HgCdMgTe$_{3}$ (space group No. 20) by SG4 → bulk modulus K 39 GPa
MnTaSe$_{5}$ (space group No. 11), nonmagnetic calculation by vdW-DF-cx → average DOS within approximately ±0.4 eV of the Fermi level 0.509 states/eV per atom
CrGaBr2F (space group P4/mmm), spins alternating (001) planes by GGA-PBEsol → average DOS within approximately ±0.4 eV of the Fermi level 0.152 states/eV per atom, largest atomic spin magnetic moment 3.572 Bohr magnetons, total energy with respect to the ferromagnetically initialized calculation -37.17 meV per Cr atom
CdCu$_{2}$Sr$_{2}$Ge$_{3}$ (space group No. 38) by PET-OMAD-S (machine-learned potential) → formation enthalpy -0.37 eV per atom
Ir$_{3}$Mo (space group No. 63) by HSE → average DOS within approximately ±0.4 eV of the Fermi level 0.470 states/eV per atom
In$_{2}$B$_{2}$As$_{3}$Sb (space group No. 42), at a pressure of 1 GPa by LDA → calculated band gap 0.00 eV
SnY$_{4}$PTe$_{2}$ (space group No. 74), C2/m site ordering, fraction of unlike pairs = 62% by MACE-MPA-0 (machine-learned potential) → polycrystalline shear wave velocity 2.566 km s⁻¹, Debye temperature from elastic wave velocities 278.6 K
AlGa$_{4}$N$_{2}$P$_{3}$ (space group No. 160) by r²SCAN → V/N 16.3 Å3/atom
Ni$_{2}$CoRu$_{5}$ (space group No. 139) by OFR2 → net magnetic moment μ 0.23 μB per atom
CaRuPb2O6 (space group R3), R3 order with 43% unlike pairs by r2SCAN+rVV10 → average DOS within approximately ±0.4 eV of the Fermi level 0.175 states/eV per atom, DOS spin polarization near E$_{F}$ 56.96 %, largest atomic spin magnetic moment 1.459 Bohr magnetons
Nb$_{2}$SiC (space group No. 194), lattice parameters set to Nb$_{2}$AlC values by rSCAN → average DOS within approximately ±0.2 eV of the Fermi level 0.542 states/eV per atom
HfYNO$_{2}$ (space group No. 24) by HSE → length of lattice vector a 5.618 Å, unit-cell parameter b 5.741 Å, c lattice constant 8.003 Å, calculated density 8.064 g/cm^3, nearest-neighbor distance averaged over all atoms 2.127 Å, d$_{min}$(Y–first shell) 2.261 Å